Computed values

Crystal; Space group; Theory; Remark; Formation enthalpy [eV per atom]; observed
copper platinum antimonide (CuPtSb); Cmce; r2SCAN meta-GGA; -; -0.24; -
LaSiO3F; P-62m; r2SCAN meta-GGA; -; -3.36; -
CdHg4Se3STe; C2221; DFT (PBEsol); -; -0.25; -
Ti2Ni intermetallic; I4/mcm; DFT (PBEsol); -; -0.29; Ti2Ni (cubic, Fd-3m): formation enthalpy -80.8 kJ/mol, or -0.279 eV/atom (298 K)
Cr3Pd intermetallic; Pm-3n; SevenNet-l3i5 (machine-learned potential); -; 0.12; -
tantalum molybdenum sulfide (TaMo4S10); Cm; r2SCAN+D3(BJ); -; -1.11; -
TaAu5; P4/mmm; DFT (PBEsol); -; -0.06; -
Ca2ScPd4Ge3; P-4m2; HSE06 hybrid DFT; -; -0.87; -
TaTiWMo5 intermetallic; P42/mmc; MS1; doubtful: it includes the strain energy of another functional's geometry; -0.13; -
ZrTiCoPd; P4mm; DFT-LDA; doubtful: it includes the strain energy of another functional's geometry; -0.52; -
zinc indium sulfide (ZnIn2S4); P-42m; PET-OMat-S (machine-learned potential); -; -0.64; -
cesium rubidium indium bromide (CsRbInBr5); Pmmm; DFT-LDA; doubtful: it includes the strain energy of another functional's geometry; -1.57; -
Co3Ir3Cu2Al6; Pm; r2SCAN meta-GGA; doubtful; -0.18; -
LaB4C4; P-6m2; DFT (PBEsol); -; -0.07; -
CrRu2 intermetallic; Pnma; HSE06 hybrid DFT; doubtful: it includes the strain energy of another functional's geometry; 0.43; -
HfTiMn2Cu8Ga4; I4/mmm; GAM; doubtful: it includes the strain energy of another functional's geometry; -0.25; -